Simulation summary

With r²SCAN on HSE06 geometries, we obtain for the In vacancy (V_In) in bixbyite indium oxide in Ia3̄, cubic (charge 0, spin 1/2, on the In site with 6 O at a mean 2.19 Å, about C2 symmetry, nucleus: In with 6 O at 2.13 to 2.47 Å, 2.47 Å from the atom with the most spin, mean of 2 alike) a ¹¹⁵In nuclear quadrupole coupling constant of 202 MHz and a Voronoi spin population of the atom of -0.002 electrons.